DFT results

Task: estimate the DFT-r2SCAN result for the point defect C_N in InN (neutral, 1 unpaired electron) (remark: rough, as its electronic state depends on the k-points; sensitive to a small gap between the defect's levels).
Answer: on-site force constant of C along the softest direction 10.0 eV/Å², on-site IFC of C (intermediate axis) 12.4 eV/Å² and maximum principal value of the onsite force-constant tensor Φ_ii of the carbon atom 13.9 eV/Å²